Computed values

We ran r²SCAN on Nb5Pd (Cmmm, no. 65) and found that its mean Bader charge (Nb) is 0.25 e and its mean Bader charge (Pd) is -1.27 e.

When NaPbRhF6 (P4_2nm, no. 102) is calculated with r²SCAN, the mean Bader charge (Na) is 0.91 e, the mean Bader charge (Pb) is 1.64 e, the mean Bader charge (Rh) is 1.68 e and the mean Bader charge (F) is -0.71 e.

When V2MoAu (P4/nmm) is calculated with r²SCAN, the mean Bader charge (V) is 0.68 e, the mean Bader charge (Mo) is -0.67 e and the mean Bader charge (Au) is -0.68 e.

We ran r²SCAN on La2Ni3PdGe4 (P-4m2, no. 115) and found that its mean Bader charge (La) is 1.55 e, its mean Bader charge (Ni) is -0.41 e, its mean Bader charge (Pd) is -0.67 e and its mean Bader charge (Ge) is -0.30 e.

We ran r2SCAN+U on Fr3NpF7 (Cm, no. 8) and found that its mean Bader charge (Fr) is 0.94 e, its mean Bader charge (Np) is 2.81 e and its mean Bader charge (F) is -0.80 e.

When Cs2Cu5Se4 (Cmcm) is calculated with r²SCAN, the mean Bader charge (Cs) is 0.78 e, the mean Bader charge (Cu) is 0.35 e and the mean Bader charge (Se) is -0.83 e.

We ran r2SCAN+rVV10 on C8H8O2 (P2_1/c, no. 14) and found that its mean Bader charge (C) is 0.17 e, its mean Bader charge (H) is 0.14 e and its mean Bader charge (O) is -1.23 e.

We ran r²SCAN on Pd5Pt6Cu (Immm, no. 71) and found that its mean Bader charge (Pd) is 0.12 e, its mean Bader charge (Pt) is -0.17 e and its mean Bader charge (Cu) is 0.44 e.

When NaLa4Se5 (I4/m, no. 87) is calculated with r2SCAN+rVV10, the mean Bader charge (Na) is 0.86 e, the mean Bader charge (La) is 1.62 e and the mean Bader charge (Se) is -1.46 e.

We ran r²SCAN on LaPtAu (Imm2) and found that its mean Bader charge (La) is 1.67 e, its mean Bader charge (Pt) is -0.97 e and its mean Bader charge (Au) is -0.70 e.

We ran r²SCAN on tetragonal PbTiO3 and found that its mean Bader charge (Pb) is 1.43 e, its mean Bader charge (Ti) is 2.28 e and its mean Bader charge (O) is -1.24 e.

We ran r²SCAN on ScNbNi2Sn2 (R3m, no. 160) and found that its mean Bader charge (Sc) is 1.54 e, its mean Bader charge (Nb) is 1.16 e, its mean Bader charge (Ni) is -1.06 e and its mean Bader charge (Sn) is -0.29 e.

When TiNb2Au (P4mm, no. 99) is calculated with r²SCAN, the mean Bader charge (Ti) is 1.11 e, the mean Bader charge (Nb) is 0.16 e and the mean Bader charge (Au) is -1.44 e.

We ran r²SCAN on La2AuGe2 (C2/m, no. 12) and found that its mean Bader charge (La) is 1.45 e, its mean Bader charge (Au) is -1.12 e and its mean Bader charge (Ge) is -0.89 e.

When Sr4Nb3O10 (I4/mmm, no. 139) is calculated with r²SCAN, the mean Bader charge (Sr) is 1.61 e, the mean Bader charge (Nb) is 2.47 e and the mean Bader charge (O) is -1.39 e.

When Sc4RhAg (F-43m, no. 216) is calculated with r²SCAN, the mean Bader charge (Sc) is 1.22 e, the mean Bader charge (Rh) is -2.76 e and the mean Bader charge (Ag) is -1.77 e.

We ran r²SCAN on Zr2FeZn3 (R-3m, no. 166) and found that its mean Bader charge (Zr) is 1.17 e, its mean Bader charge (Fe) is -0.57 e and its mean Bader charge (Zn) is -0.59 e.

We ran r2SCAN+rVV10 on SrLa4Y3Se8 (R-3m, no. 166) and found that its mean Bader charge (Sr) is 1.38 e, its mean Bader charge (La) is 1.49 e, its mean Bader charge (Y) is 1.76 e and its mean Bader charge (Se) is -1.58 e.

We ran r²SCAN on PaFe2B6 (Immm, no. 71) and found that its mean Bader charge (Pa) is 1.77 e, its mean Bader charge (Fe) is 0.52 e and its mean Bader charge (B) is -0.47 e.

When Ca6PdAg (I4/mmm, no. 139) is calculated with r²SCAN, the mean Bader charge (Ca) is 0.66 e, the mean Bader charge (Pd) is -2.09 e and the mean Bader charge (Ag) is -1.85 e.

We ran r2SCAN+U on TlInPuCl6 (Pc, no. 7) and found that its mean Bader charge (Tl) is 0.81 e, its mean Bader charge (In) is 0.86 e, its mean Bader charge (Pu) is 2.28 e and its mean Bader charge (Cl) is -0.66 e.

When AgZn2Ga (R3m) is calculated with r²SCAN, the mean Bader charge (Ag) is -0.19 e, the mean Bader charge (Zn) is 0.14 e and the mean Bader charge (Ga) is -0.08 e.

When Ba2Sr3Si4 (P21/c) is calculated with r²SCAN, the mean Bader charge (Ba) is 1.17 e, the mean Bader charge (Sr) is 1.31 e and the mean Bader charge (Si) is -1.57 e.

We ran r2SCAN+rVV10 on C11H8Fe2O7S2 (P-1, no. 2) and found that its mean Bader charge (Fe) is 0.80 e, its mean Bader charge (H) is 0.06 e, its mean Bader charge (C) is 0.62 e, its mean Bader charge (O) is -1.18 e and its mean Bader charge (S) is -0.30 e.

We ran r2SCAN+rVV10 on MnGaAlSe4 (I-4, no. 82) and found that its mean Bader charge (Mn) is 1.13 e, its mean Bader charge (Ga) is 1.09 e, its mean Bader charge (Al) is 2.22 e and its mean Bader charge (Se) is -1.11 e.

We ran r2SCAN+rVV10 on C16H19BrO3S (P-1, no. 2) and found that its mean Bader charge (C) is 0.04 e, its mean Bader charge (H) is 0.03 e, its mean Bader charge (O) is -1.30 e, its mean Bader charge (S) is 2.64 e and its mean Bader charge (Br) is -0.09 e.

When BaAgZnGa2 (I-4m2, no. 119) is calculated with r²SCAN, the mean Bader charge (Ba) is 1.24 e, the mean Bader charge (Ag) is -0.48 e, the mean Bader charge (Zn) is -0.14 e and the mean Bader charge (Ga) is -0.31 e.

We ran r²SCAN on La3CoNi (C2/m) and found that its mean Bader charge (La) is 0.83 e, its mean Bader charge (Co) is -1.35 e and its mean Bader charge (Ni) is -1.14 e.

When Ca2Pt2Al3Sn (Cm, no. 8) is calculated with r²SCAN, the mean Bader charge (Ca) is 1.38 e, the mean Bader charge (Pt) is -3.22 e, the mean Bader charge (Al) is 1.29 e and the mean Bader charge (Sn) is -0.21 e.

When Ti4SbAs2P (P-3m1) is calculated with r²SCAN, the mean Bader charge (Ti) is 1.43 e, the mean Bader charge (Sb) is -1.22 e, the mean Bader charge (As) is -1.39 e and the mean Bader charge (P) is -1.71 e.

We ran r²SCAN on CeIr3 (R-3m, no. 166) and found that its mean Bader charge (Ce) is 1.59 e and its mean Bader charge (Ir) is -0.53 e.

When TiTa8W2 (C2/m, no. 12) is calculated with r²SCAN, the mean Bader charge (Ti) is 1.07 e, the mean Bader charge (Ta) is 0.10 e and the mean Bader charge (W) is -0.95 e.